Calculated properties

r²SCAN+rVV10 gives a-In₁₇.₇Sn₉.₉W₆.₅O₆₅.₉ (remark: a learned potential made the glass) a volumetric mass density of 6.819 g/cc, a Young's modulus E of 99.3 GPa, an average number of nearest neighbors per cation of 5.64, a bond length (mean) of 2.071 angstrom and a formation energy of -1.89 eV per atom.